Relaxed structures from a DFT study of a Si dangling bond (backed by three O) near the interface of SiO2 on Si(110)

They can include metastable forms and reference structures, such as a clean host or a free molecule. Learned potentials proposed many of the starting structures, and made any amorphous part.

A reaction's end (ClH5O73Si152), relaxed in r2SCAN:
231
Lattice="10.8886 0 0 0 11.5491 0 -0.1241 0.8352 31.0585" pbc="T T T"
Si 1.533 0.314 0.634
Si 7.941 2.154 0.648
Si 1.515 4.077 0.553
Si 7.959 6.095 0.639
Si 1.455 7.889 0.638
Si 2.854 6.016 0.727
Si 2.743 9.86 0.706
Si 6.63 0.213 0.833
Si 2.921 2.202 0.794
Si 6.689 4.132 0.849
Si 6.674 8.037 0.85
Si 8.067 9.927 0.794
Si 0.021 4.108 2.44
Si 9.522 6.041 2.444
Si 0.017 0.288 2.492
Si 9.507 2.189 2.45
Si 0.003 7.956 2.522
Si 9.54 9.9 2.612
Si 4.071 6.039 2.728
Si 3.996 9.882 2.7
Si 5.352 0.246 2.766
Si 4.071 2.211 2.805
Si 5.414 4.125 2.784
Si 5.383 7.995 2.778
Si 1.296 0.278 4.506
Si 8.185 2.19 4.458
Si 1.288 4.124 4.474
Si 8.194 6.043 4.455
Si 1.297 7.963 4.516
Si 6.821 0.265 4.578
Si 2.638 2.204 4.62
Si 6.844 4.122 4.6
Si 2.651 6.042 4.574
Si 6.832 7.968 4.598
Si 2.636 9.894 4.582
Si 8.186 9.895 4.553
Si 9.501 2.193 6.422
Si 10.85 4.124 6.424
Si 9.499 6.05 6.425
Si 5.424 0.273 6.477
Si 10.857 0.274 6.454
Si 4.059 2.201 6.493
Si 5.434 4.122 6.487
Si 4.059 6.042 6.468
Si 5.426 7.968 6.49
Si 10.857 7.968 6.462
Si 4.056 9.895 6.47
Si 9.509 9.896 6.488
Si 1.346 0.273 8.376
Si 6.772 0.272 8.401
Si 2.702 2.201 8.407
Si 8.134 2.197 8.352
Si 1.337 4.123 8.351
Si 6.777 4.123 8.409
Si 2.705 6.045 8.389
Si 8.132 6.051 8.354
Si 1.346 7.97 8.381
Si 6.77 7.973 8.419
Si 2.707 9.896 8.403
Si 8.132 9.896 8.397
Si 4.055 2.199 10.329
Si 9.503 2.196 10.271
Si -0.03 4.127 10.272
Si 5.417 4.124 10.329
Si 4.059 6.05 10.315
Si 9.5 6.054 10.273
Si -0.018 7.973 10.309
Si 5.418 7.976 10.349
Si 4.055 9.896 10.339
Si 9.508 9.895 10.306
Si -0.023 11.82 10.299
Si 5.414 11.822 10.322
Si 2.677 2.199 12.234
Si 8.14 2.194 12.193
Si 1.327 4.133 12.201
Si 6.787 4.126 12.239
Si 2.695 6.054 12.227
Si 8.144 6.056 12.2
Si 8.157 9.897 12.231
Si 1.327 11.816 12.236
Si 6.787 11.811 12.229
Si 1.332 7.977 12.252
Si 6.784 7.985 12.275
Si 2.695 9.9 12.269
Si 4.067 2.183 14.126
Si 9.516 2.192 14.094
Si -0.031 4.124 14.12
Si 4.083 6.07 14.129
Si 9.496 6.061 14.119
Si 5.415 11.821 14.143
Si 5.409 4.113 14.153
Si -0.024 7.977 14.188
Si 5.415 7.997 14.21
Si 4.034 9.905 14.221
Si 9.497 9.893 14.167
Si -0.025 11.817 14.168
Si 1.457 4.106 15.946
Si 8.2 2.198 16.021
Si 2.714 6.066 16.02
Si 8.063 6.055 15.981
Si 8.077 9.909 16.05
Si 2.77 2.166 16.069
Si 6.776 4.096 16.063
Si 1.323 11.851 16.112
Si 6.775 11.853 16.055
Si 1.301 7.968 16.152
Si 6.702 7.993 16.196
Si 2.668 9.9 16.176
Si 0.16 4.191 17.835
Si 9.494 5.942 17.794
Si 9.626 2.325 17.917
Si 9.422 9.964 17.947
Si 4.115 2.185 18.018
Si 5.447 4.117 18.025
Si 4.02 5.993 17.961
Si 10.679 7.96 17.996
Si 5.449 11.798 18.001
Si -0.046 11.823 18.051
Si 5.275 7.945 18.162
Si 3.98 9.979 18.168
O 8.571 2.763 19.112
O 8.582 5.523 19.114
H 3.205 2.186 19.203
O 0.983 4.335 19.272
O 3.057 5.978 19.295
O 8.537 10.086 19.339
O 6.429 11.707 19.323
O 6.364 4.144 19.406
O 0.85 11.612 19.422
O 6.061 7.669 19.605
O 3.117 10.286 19.555
Si 7.955 4.145 19.7
Si 1.878 5.336 20.185
Si 7.442 10.852 20.243
Si 0.257 7.916 20.286
Si 1.754 10.653 20.371
O 0.997 6.551 20.785
O 1.042 9.255 20.758
H 9.815 7.945 20.92
Si 6.1 8.198 21.127
O 6.678 9.708 21.095
O 8.331 4.122 21.247
O 8.111 11.907 21.268
O 2.498 4.505 21.408
O 4.627 8.272 21.814
O 1.941 11.426 21.77
O 6.962 7.206 22.097
O 3.09 2.086 22.305
O 4.952 3.966 22.295
Si 3.357 3.672 22.461
Si 8.752 4.6 22.71
Si 7.721 0.837 22.766
O 6.614 2.008 22.773
O 9.19 6.165 22.795
Si 2.101 0.976 22.943
O 9.991 3.725 23.239
Si 6.087 3.425 23.334
Si 8.088 7.257 23.279
O 0.73 1.682 23.442
Si 4.449 8.356 23.423
O 9.048 1.284 23.544
O 8.424 8.845 23.455
O 7.055 11.138 23.506
O 7.376 4.378 23.558
O 3.216 9.299 23.83
Si 10.227 2.294 23.965
O 2.915 4.032 23.987
O 4.095 6.868 23.983
O 5.824 8.93 24.083
Si 7.245 9.716 24.189
O 2.759 11.825 24.254
H 0.485 9.282 24.657
O 5.332 3.338 24.771
O 7.789 6.825 24.831
O 0.884 10.137 24.831
Si 2.49 10.337 24.84
Si 3.864 3.789 25.285
Si 3.516 6.66 25.487
O 1.91 6.917 25.546
O 10.128 2.542 25.571
O 7.632 9.957 25.744
O 10.231 7.176 25.925
Cl 6.032 0.907 26.133
O 9.052 4.885 26.134
O 3.91 5.206 26.062
Si 8.765 6.475 26.08
O 3.263 2.658 26.248
O 3.095 10.153 26.345
O 4.237 7.763 26.39
Si 9.477 3.445 26.747
Si 0.769 7.055 26.683
Si 6.745 10.723 26.861
Si 4.074 9.159 27.166
O 5.523 9.81 27.291
O 8.165 2.796 27.445
O 8.073 7.055 27.419
O 1.408 1.328 27.568
O 1.038 8.365 27.583
Si 2.68 2.308 27.7
O 0.865 5.824 27.703
O 10.517 3.607 27.98
O 7.568 10.991 28.206
O 2.217 3.679 28.439
O 9.929 12.07 28.383
O 9.734 9.463 28.485
O 3.767 1.526 28.611
Si 0.825 4.491 28.594
O 7.456 4.955 28.746
O 3.72 8.75 28.697
Si 7.49 3.356 28.805
Si 7.401 6.552 28.794
Si 0.415 9.2 28.807
Si 0.609 12.144 28.756
O 5.953 2.89 28.901
O 5.866 7.073 28.886
O 1.174 10.63 28.907
Si 8.997 10.848 28.891
Si 4.817 2.085 29.701
Si 4.722 7.913 29.673
O 8.337 2.895 30.122
O 8.277 7.034 30.085
O 0.751 1.351 30.181
O 0.59 4.852 30.154
O 0.546 8.488 30.251
O 5.527 0.903 30.548
O 3.79 6.893 30.513
O 8.873 10.885 30.497
O 5.487 8.959 30.64
H 3.567 10.716 30.628
O 4.002 3.046 30.716
H 5.609 5.006 30.776

A reaction's end (ClH7O73Si152), relaxed in HSE06:
233
Lattice="10.8886 0 0 0 11.5491 0 -0.1241 0.8352 31.0585" pbc="T T T"
Si 1.511 0.298 0.64
Si 1.531 4.094 0.552
Si 7.94 2.154 0.651
Si 2.893 6.025 0.732
Si 7.96 6.075 0.657
Si 1.487 7.889 0.735
Si 6.647 0.198 0.839
Si 2.911 2.189 0.78
Si 2.752 9.866 0.754
Si 8.084 9.906 0.837
Si 6.683 4.122 0.876
Si 6.683 8.025 0.871
Si 0.035 4.106 2.446
Si 0.018 0.285 2.512
Si 9.514 2.189 2.454
Si 9.527 6.032 2.461
Si 0.003 7.949 2.576
Si 4.097 6.024 2.738
Si 4.016 9.879 2.732
Si 9.549 9.896 2.654
Si 5.367 0.241 2.775
Si 4.063 2.194 2.799
Si 5.417 4.102 2.81
Si 5.394 7.985 2.798
Si 1.302 0.272 4.518
Si 8.199 2.184 4.466
Si 1.296 4.116 4.481
Si 8.199 6.031 4.466
Si 1.308 7.953 4.549
Si 6.831 0.263 4.589
Si 2.645 2.195 4.625
Si 6.853 4.107 4.618
Si 2.661 6.032 4.577
Si 6.842 7.959 4.614
Si 2.643 9.889 4.601
Si 8.189 9.89 4.581
Si 9.511 2.185 6.427
Si 10.858 4.116 6.429
Si 9.507 6.039 6.431
Si -0.025 0.264 6.462
Si 5.43 0.267 6.483
Si 4.065 2.193 6.496
Si 5.439 4.112 6.497
Si 4.066 6.032 6.472
Si -0.026 7.958 6.482
Si 5.431 7.959 6.498
Si 4.065 9.888 6.481
Si 9.517 9.887 6.506
Si 1.353 0.263 8.377
Si 6.78 0.265 8.402
Si 2.707 2.192 8.406
Si 8.14 2.189 8.351
Si 1.345 4.115 8.353
Si 6.783 4.114 8.414
Si 2.711 6.036 8.392
Si 8.136 6.042 8.356
Si 1.354 7.96 8.392
Si 6.776 7.963 8.423
Si 2.713 9.887 8.408
Si 8.136 9.887 8.406
Si 4.06 2.19 10.324
Si 9.508 2.188 10.266
Si -0.026 4.119 10.269
Si 5.42 4.115 10.328
Si 4.064 6.041 10.317
Si 9.506 6.045 10.269
Si -0.013 7.964 10.312
Si 5.423 7.965 10.349
Si 4.063 9.887 10.338
Si 9.513 9.885 10.31
Si -0.02 11.811 10.292
Si 5.419 11.813 10.319
Si 2.678 2.19 12.223
Si 8.142 2.188 12.183
Si 1.332 4.125 12.194
Si 6.791 4.119 12.233
Si 2.698 6.045 12.228
Si 8.147 6.047 12.19
Si 1.338 7.968 12.249
Si 8.16 9.886 12.232
Si 1.332 11.805 12.221
Si 6.793 11.802 12.222
Si 6.789 7.975 12.271
Si 2.699 9.89 12.261
Si 4.072 2.176 14.107
Si 9.525 2.185 14.075
Si -0.026 4.119 14.11
Si 5.409 4.107 14.14
Si 4.081 6.062 14.132
Si 9.501 6.055 14.103
Si -0.025 11.806 14.142
Si 5.417 11.813 14.127
Si -0.018 7.968 14.18
Si 5.415 7.986 14.2
Si 4.038 9.894 14.208
Si 9.498 9.879 14.166
Si 1.466 4.103 15.931
Si 2.773 2.161 16.044
Si 8.207 2.191 15.994
Si 6.79 4.086 16.036
Si 8.065 6.05 15.958
Si 2.721 6.062 16.035
Si 8.065 9.891 16.042
Si 6.783 11.846 16.03
Si 1.298 7.961 16.146
Si 1.329 11.844 16.07
Si 6.689 7.977 16.189
Si 2.665 9.893 16.154
Si 0.168 4.186 17.818
Si 9.499 5.934 17.766
Si 9.635 2.322 17.881
Si 9.406 9.962 17.939
Si 4.125 2.179 17.983
Si 5.473 4.097 17.996
Si 4.037 5.961 17.98
Si 10.669 7.957 17.986
Si -0.057 11.814 17.984
Si 5.455 11.795 17.968
Si 3.98 9.983 18.138
Si 5.262 7.94 18.165
O 8.597 2.751 19.089
O 8.578 5.506 19.072
H 3.223 2.185 19.172
O 0.979 4.323 19.259
O 3.122 5.851 19.34
O 8.55 10.135 19.344
O 0.84 11.591 19.342
O 6.422 11.711 19.294
O 6.384 4.11 19.379
O 3.128 10.325 19.52
O 6.063 7.715 19.603
Si 7.973 4.128 19.671
Si 1.89 5.277 20.201
Si 7.436 10.886 20.235
Si 0.297 7.901 20.264
Si 1.745 10.664 20.31
O 1.084 9.247 20.701
O 1.052 6.543 20.753
H 9.871 7.933 20.926
Si 6.09 8.243 21.126
O 6.679 9.747 21.095
O 8.369 4.123 21.213
O 8.068 11.964 21.261
O 2.416 4.417 21.453
O 1.86 11.482 21.685
O 4.606 8.311 21.784
O 6.933 7.26 22.114
O 4.88 3.933 22.312
O 3.063 2.03 22.447
Si 3.296 3.627 22.528
Si 8.706 4.677 22.669
O 9.16 6.235 22.729
Si 7.722 0.893 22.764
O 6.622 2.068 22.822
Si 1.939 0.965 22.918
O 0.641 1.84 23.303
Si 6.051 3.484 23.343
O 9.912 3.846 23.309
Si 8.074 7.303 23.282
Si 4.43 8.407 23.392
O 9.031 1.371 23.536
O 7.3 4.499 23.467
O 8.405 8.881 23.476
O 7.148 11.192 23.563
O 3.171 9.322 23.769
Si 10.182 2.396 23.959
O 4.117 6.926 23.99
O 5.804 9 24.021
O 2.917 4.06 24.051
Si 7.229 9.747 24.212
O 2.237 11.681 24.267
H 0.388 8.819 24.7
O 0.687 9.726 24.741
O 5.366 3.449 24.822
O 7.852 6.845 24.841
Si 2.238 10.155 24.796
Cl 4.722 12.161 24.828
H 5.854 1.044 25.229
Si 3.882 3.864 25.344
Si 3.601 6.751 25.517
O 10.135 2.57 25.577
O 1.994 6.993 25.611
O 7.549 9.912 25.786
O 10.298 7.149 25.965
O 3.972 5.295 26.092
Si 8.809 6.485 26.098
O 9.058 4.891 26.159
O 3.245 2.778 26.34
O 2.851 10.026 26.304
O 4.365 7.884 26.361
H 6.865 12.209 26.615
Si 0.832 7.014 26.733
Si 9.475 3.454 26.764
Si 6.806 10.782 26.935
Si 4.046 9.282 27.106
O 5.314 10.251 27.131
O 8.149 2.799 27.437
O 8.114 7.046 27.44
O 1.39 1.293 27.608
O 0.94 5.71 27.646
Si 2.659 2.285 27.749
O 1.085 8.248 27.725
O 10.486 3.594 28.021
O 7.537 10.63 28.361
O 9.892 11.933 28.389
O 3.773 1.489 28.613
O 2.175 3.595 28.571
Si 0.814 4.456 28.631
O 9.78 9.336 28.58
O 7.383 4.954 28.725
O 3.811 8.842 28.653
Si 7.468 3.36 28.799
Si 7.404 6.551 28.798
Si 0.573 12.077 28.772
O 5.95 2.839 28.884
O 5.891 7.124 28.881
Si 0.46 9.133 28.898
O 1.181 10.583 28.936
Si 9.006 10.695 28.967
Si 4.82 2.047 29.707
Si 4.743 7.969 29.654
O 8.318 2.927 30.12
O 8.277 6.979 30.106
O 0.689 1.279 30.203
O 0.577 4.898 30.167
O 0.588 8.472 30.357
O 3.77 6.968 30.475
O 5.545 0.881 30.557
O 8.931 10.824 30.569
O 4.012 3.006 30.725
O 5.504 8.972 30.665
H 3.567 10.697 30.67
H 5.596 5.01 30.807

A reaction's end (ClH7O73Si152), relaxed in HSE06:
233
Lattice="10.8886 0 0 0 11.5491 0 -0.1241 0.8352 31.0585" pbc="T T T"
Si 1.515 4.073 0.57
Si 1.545 0.312 0.688
Si 7.938 2.157 0.684
Si 2.852 6.015 0.746
Si 7.952 6.095 0.659
Si 1.457 7.891 0.671
Si 2.926 2.205 0.83
Si 2.746 9.857 0.753
Si 8.039 9.921 0.827
Si 6.618 0.219 0.862
Si 6.687 4.133 0.881
Si 6.655 8.028 0.877
Si 0.011 0.285 2.524
Si 9.506 2.188 2.48
Si 0.016 4.107 2.455
Si 9.518 6.039 2.463
Si -0.004 7.954 2.545
Si 9.533 9.897 2.63
Si 4.066 6.033 2.749
Si 3.999 9.879 2.739
Si 5.348 0.245 2.797
Si 4.077 2.214 2.835
Si 5.416 4.126 2.816
Si 5.374 7.987 2.807
Si 1.293 0.274 4.529
Si 8.185 2.188 4.481
Si 1.282 4.121 4.488
Si 8.195 6.04 4.472
Si 1.293 7.959 4.534
Si 6.824 0.261 4.599
Si 2.633 2.202 4.638
Si 6.848 4.12 4.625
Si 2.645 6.037 4.59
Si 6.833 7.963 4.616
Si 2.631 9.89 4.609
Si 8.184 9.891 4.571
Si 9.501 2.189 6.438
Si 10.847 4.119 6.436
Si 9.501 6.046 6.437
Si 5.422 0.269 6.49
Si 10.854 0.269 6.471
Si 4.058 2.197 6.505
Si 5.431 4.118 6.502
Si 4.058 6.037 6.478
Si 5.424 7.963 6.502
Si 10.856 7.963 6.476
Si 4.056 9.89 6.487
Si 9.509 9.89 6.501
Si 1.347 0.266 8.385
Si 6.772 0.267 8.408
Si 2.701 2.195 8.414
Si 8.132 2.192 8.361
Si 1.339 4.117 8.357
Si 6.777 4.117 8.417
Si 2.704 6.04 8.396
Si 8.13 6.045 8.36
Si 1.348 7.964 8.389
Si 6.77 7.966 8.426
Si 2.707 9.89 8.414
Si 8.13 9.89 8.404
Si 4.056 2.192 10.33
Si 9.504 2.189 10.273
Si -0.03 4.12 10.273
Si 5.416 4.118 10.331
Si 4.06 6.043 10.317
Si 9.502 6.047 10.271
Si -0.018 7.966 10.31
Si 4.058 9.889 10.344
Si 9.51 9.887 10.307
Si -0.024 11.813 10.301
Si 5.414 11.815 10.325
Si 5.418 7.968 10.351
Si 2.675 2.191 12.228
Si 8.14 2.187 12.191
Si 1.329 4.125 12.196
Si 6.79 4.119 12.234
Si 2.695 6.046 12.225
Si 8.145 6.048 12.194
Si 1.335 7.97 12.247
Si 8.159 9.889 12.228
Si 1.329 11.807 12.232
Si 6.79 11.803 12.227
Si 6.788 7.977 12.27
Si 2.695 9.892 12.268
Si 4.071 2.175 14.112
Si 9.521 2.182 14.085
Si -0.03 4.116 14.112
Si 5.409 4.106 14.139
Si 4.085 6.063 14.121
Si 9.501 6.054 14.106
Si 5.416 11.813 14.134
Si -0.021 7.969 14.178
Si 5.416 7.989 14.198
Si 4.037 9.896 14.214
Si 9.499 9.883 14.16
Si -0.023 11.807 14.158
Si 1.466 4.098 15.928
Si 8.204 2.188 16.007
Si 6.786 4.086 16.036
Si 8.064 6.049 15.959
Si 2.718 6.059 16.012
Si 8.074 9.899 16.036
Si 6.776 11.844 16.042
Si 2.776 2.157 16.051
Si 1.303 7.96 16.139
Si 1.331 11.841 16.092
Si 6.7 7.984 16.179
Si 2.671 9.89 16.165
Si 0.167 4.186 17.814
Si 9.498 5.932 17.766
Si 9.636 2.32 17.894
Si 4.034 5.972 17.948
Si 9.422 9.962 17.93
Si 4.125 2.176 17.992
Si 5.464 4.101 17.991
Si 10.674 7.955 17.974
Si -0.042 11.817 18.021
Si 5.45 11.785 17.987
Si 5.278 7.932 18.148
Si 3.977 9.967 18.16
O 8.597 2.755 19.099
O 8.59 5.506 19.08
H 3.22 2.189 19.177
O 0.984 4.332 19.25
O 3.091 5.918 19.291
O 8.55 10.101 19.325
O 6.428 11.692 19.306
O 6.381 4.122 19.368
O 0.848 11.603 19.392
O 3.109 10.279 19.542
O 6.092 7.661 19.572
Si 7.967 4.133 19.673
Si 1.89 5.312 20.17
Si 7.443 10.846 20.228
Si 0.268 7.901 20.257
Si 1.742 10.647 20.348
O 1.032 6.551 20.748
O 1.031 9.251 20.736
H 9.834 7.911 20.907
Si 6.139 8.174 21.098
O 6.686 9.692 21.067
O 8.33 4.125 21.22
O 8.094 11.897 21.266
O 2.47 4.477 21.408
O 4.668 8.203 21.785
O 1.892 11.415 21.755
O 7.022 7.204 22.063
O 3.045 2.063 22.319
O 4.921 3.925 22.282
Si 3.327 3.647 22.464
Si 8.732 4.587 22.69
Si 7.697 0.816 22.764
O 6.587 1.979 22.768
O 9.199 6.141 22.795
Si 2.05 0.956 22.939
O 9.96 3.704 23.223
Si 6.063 3.4 23.318
Si 8.118 7.25 23.275
O 0.679 1.657 23.438
Si 4.495 8.317 23.39
O 8.467 8.835 23.449
O 9.012 1.278 23.548
O 7.346 4.365 23.517
O 7.052 11.103 23.499
O 3.329 9.345 23.756
Si 10.189 2.287 23.968
O 2.904 4.017 23.989
O 4.076 6.864 23.98
O 5.884 8.851 24.041
H 0.584 9.442 24.03
Si 7.267 9.683 24.178
O 2.668 11.778 24.248
O 5.317 3.313 24.756
O 7.814 6.825 24.826
O 0.972 9.786 24.834
Si 2.519 10.264 24.804
Si 3.859 3.777 25.282
Si 3.526 6.652 25.494
O 10.098 2.561 25.568
O 1.929 6.896 25.583
O 7.61 9.916 25.737
H 10.196 11.025 25.709
O 3.937 5.196 26.046
O 10.233 7.153 25.962
H 9.866 11.635 25.976
Cl 6.096 0.916 26.126
O 9.015 4.881 26.144
Si 8.764 6.475 26.095
O 3.25 2.657 26.253
O 3.094 10.116 26.317
O 4.269 7.756 26.381
Si 0.777 7.079 26.701
Si 9.471 3.461 26.76
Si 6.759 10.715 26.852
Si 4.085 9.148 27.157
O 5.509 9.846 27.284
O 8.056 7.048 27.429
O 8.183 2.802 27.49
O 1.407 1.341 27.622
O 1.043 8.382 27.608
Si 2.68 2.323 27.716
O 0.879 5.864 27.745
O 10.535 3.641 27.964
O 7.596 10.971 28.186
O 2.225 3.702 28.435
O 9.751 9.471 28.525
O 9.933 12.083 28.48
O 3.783 1.556 28.618
Si 0.837 4.516 28.6
O 3.738 8.741 28.689
Si 7.503 3.364 28.845
O 7.46 4.959 28.78
Si 7.399 6.553 28.813
Si 0.43 9.209 28.836
Si 0.619 12.15 28.813
O 5.969 2.896 28.945
O 5.865 7.067 28.909
O 1.185 10.638 28.943
Si 8.998 10.843 28.924
Si 4.818 2.099 29.727
Si 4.72 7.91 29.686
O 8.266 7.037 30.108
O 0.779 1.349 30.235
O 8.343 2.912 30.166
O 0.604 4.839 30.169
O 0.563 8.501 30.281
O 3.776 6.904 30.526
O 8.819 10.858 30.519
O 5.516 0.916 30.579
O 3.991 3.048 30.74
O 5.479 8.948 30.663
H 3.571 10.715 30.677
H 5.601 5.003 30.814

A reaction's end (ClH5O73Si152), relaxed in HSE06:
231
Lattice="10.8886 0 0 0 11.5491 0 -0.1241 0.8352 31.0585" pbc="T T T"
Si 1.519 4.079 0.564
Si 1.535 0.313 0.666
Si 7.94 2.164 0.678
Si 2.857 6.021 0.737
Si 7.956 6.1 0.657
Si 1.456 7.893 0.67
Si 2.744 9.861 0.744
Si 2.921 2.203 0.817
Si 8.055 9.933 0.813
Si 6.624 0.223 0.858
Si 6.688 4.139 0.877
Si 6.669 8.039 0.87
Si 0.014 0.291 2.514
Si 9.508 2.194 2.474
Si 0.02 4.113 2.45
Si 9.521 6.044 2.46
Si -0.002 7.959 2.544
Si 9.538 9.904 2.623
Si 4.072 6.041 2.741
Si 3.999 9.884 2.73
Si 5.35 0.25 2.79
Si 4.073 2.215 2.824
Si 5.414 4.129 2.809
Si 5.381 7.996 2.797
Si 1.296 0.281 4.521
Si 8.186 2.194 4.475
Si 1.286 4.128 4.483
Si 8.195 6.045 4.467
Si 1.296 7.965 4.531
Si 6.824 0.267 4.593
Si 2.635 2.208 4.632
Si 6.846 4.124 4.619
Si 2.649 6.045 4.583
Si 6.834 7.97 4.611
Si 2.633 9.897 4.602
Si 8.186 9.897 4.564
Si 9.502 2.196 6.432
Si 10.849 4.126 6.431
Si 9.501 6.052 6.433
Si 5.424 0.275 6.485
Si 10.856 0.275 6.464
Si 4.059 2.203 6.5
Si 5.432 4.124 6.498
Si 4.059 6.044 6.473
Si 5.426 7.97 6.498
Si 10.857 7.969 6.472
Si 4.058 9.897 6.482
Si 9.51 9.897 6.495
Si 1.348 0.273 8.38
Si 6.774 0.274 8.405
Si 2.702 2.201 8.409
Si 8.133 2.199 8.356
Si 1.34 4.125 8.353
Si 6.778 4.124 8.413
Si 2.705 6.047 8.391
Si 8.131 6.052 8.357
Si 1.348 7.971 8.385
Si 6.771 7.974 8.423
Si 2.707 9.897 8.409
Si 8.131 9.897 8.399
Si 4.056 2.199 10.326
Si 9.505 2.196 10.269
Si -0.03 4.128 10.269
Si 5.416 4.125 10.328
Si 4.061 6.051 10.313
Si 9.502 6.055 10.269
Si -0.017 7.974 10.307
Si 5.419 7.976 10.349
Si 4.058 9.896 10.34
Si 9.51 9.895 10.303
Si -0.023 11.82 10.297
Si 5.414 11.822 10.322
Si 2.675 2.199 12.225
Si 8.14 2.195 12.187
Si 1.329 4.133 12.193
Si 6.789 4.127 12.231
Si 2.695 6.054 12.221
Si 8.145 6.056 12.192
Si 1.334 7.977 12.244
Si 8.158 9.896 12.225
Si 1.329 11.815 12.229
Si 6.79 11.81 12.224
Si 6.787 7.985 12.27
Si 2.696 9.899 12.264
Si 4.07 2.183 14.109
Si 9.52 2.191 14.081
Si -0.03 4.125 14.109
Si 5.408 4.114 14.137
Si 4.085 6.071 14.118
Si 9.499 6.063 14.105
Si 5.416 11.821 14.131
Si -0.021 7.977 14.176
Si 5.417 7.997 14.201
Si 4.036 9.904 14.211
Si 9.499 9.891 14.158
Si -0.024 11.816 14.155
Si 1.464 4.106 15.927
Si 2.775 2.165 16.048
Si 8.204 2.197 16.003
Si 6.784 4.094 16.035
Si 2.716 6.067 16.008
Si 8.062 6.057 15.959
Si 8.075 9.908 16.035
Si 6.778 11.853 16.039
Si 1.3 7.968 16.137
Si 1.329 11.851 16.09
Si 6.7 7.993 16.186
Si 2.667 9.899 16.16
Si 0.165 4.195 17.813
Si 9.495 5.94 17.767
Si 9.635 2.328 17.892
Si 4.029 5.982 17.944
Si 9.422 9.971 17.929
Si 4.125 2.184 17.989
Si 5.46 4.111 17.991
Si 10.67 7.962 17.974
Si -0.041 11.827 18.023
Si 5.451 11.794 17.982
Si 5.269 7.943 18.153
Si 3.975 9.98 18.151
O 8.592 2.762 19.094
O 8.588 5.514 19.083
H 3.219 2.195 19.174
O 0.982 4.34 19.25
O 3.081 5.935 19.284
O 8.546 10.109 19.323
O 6.422 11.695 19.305
O 6.378 4.131 19.368
O 0.851 11.619 19.393
O 3.114 10.3 19.534
O 6.05 7.671 19.596
Si 7.965 4.139 19.673
Si 1.884 5.327 20.167
Si 7.441 10.854 20.227
Si 0.265 7.916 20.258
Si 1.748 10.661 20.346
O 1.022 6.561 20.747
O 1.042 9.261 20.717
H 9.832 7.934 20.909
Si 6.107 8.195 21.117
O 6.69 9.699 21.072
O 8.33 4.125 21.22
O 8.091 11.911 21.261
O 2.472 4.5 21.406
O 4.639 8.269 21.811
O 1.91 11.426 21.751
O 6.97 7.209 22.089
O 3.041 2.081 22.298
O 4.919 3.938 22.281
Si 3.325 3.66 22.456
Si 8.727 4.592 22.69
Si 7.699 0.826 22.76
O 6.597 1.999 22.772
O 9.177 6.152 22.787
Si 2.06 0.967 22.933
O 9.947 3.705 23.235
Si 6.06 3.414 23.318
Si 8.089 7.25 23.278
O 0.69 1.667 23.438
Si 4.458 8.354 23.417
O 7.339 4.383 23.518
O 8.428 8.835 23.451
O 7.035 11.119 23.485
O 9.019 1.265 23.552
O 3.24 9.315 23.812
Si 10.192 2.281 23.968
O 2.898 4.023 23.984
O 4.077 6.878 23.984
O 5.839 8.905 24.078
Si 7.248 9.706 24.177
O 2.722 11.818 24.24
H 0.517 9.233 24.595
O 5.314 3.334 24.758
O 7.807 6.821 24.833
O 0.89 10.085 24.814
Si 2.488 10.326 24.825
Si 3.851 3.788 25.278
Si 3.513 6.667 25.49
O 10.099 2.539 25.571
O 1.911 6.929 25.569
O 7.642 9.964 25.725
O 3.905 5.207 26.045
O 10.235 7.161 25.954
Cl 6.085 0.932 26.131
O 9.039 4.88 26.145
Si 8.766 6.47 26.093
O 3.254 2.665 26.252
O 3.094 10.141 26.328
O 4.245 7.761 26.393
Si 0.773 7.058 26.709
Si 9.476 3.447 26.757
Si 6.765 10.733 26.843
Si 4.087 9.165 27.152
O 5.526 9.836 27.249
O 8.069 7.046 27.43
O 8.178 2.806 27.484
O 1.423 1.325 27.605
O 1.032 8.363 27.615
Si 2.689 2.313 27.711
O 0.886 5.83 27.725
O 10.535 3.619 27.968
O 7.587 10.976 28.189
O 2.226 3.681 28.446
O 9.942 12.063 28.413
O 9.741 9.462 28.524
O 3.791 1.547 28.613
Si 0.838 4.493 28.602
O 3.751 8.772 28.69
Si 7.501 3.369 28.84
O 7.453 4.964 28.775
Si 7.402 6.558 28.811
Si 0.419 9.2 28.839
Si 0.62 12.137 28.787
O 5.969 2.899 28.942
O 5.871 7.082 28.903
O 1.181 10.625 28.934
Si 8.999 10.846 28.907
Si 4.822 2.096 29.723
Si 4.727 7.927 29.681
O 8.272 7.036 30.105
O 0.759 1.336 30.214
O 8.345 2.919 30.159
O 0.603 4.842 30.163
O 0.553 8.497 30.284
O 3.779 6.92 30.516
O 8.837 10.891 30.505
O 5.522 0.916 30.576
O 3.993 3.046 30.734
O 5.49 8.96 30.66
H 3.569 10.716 30.668
H 5.602 5.011 30.808
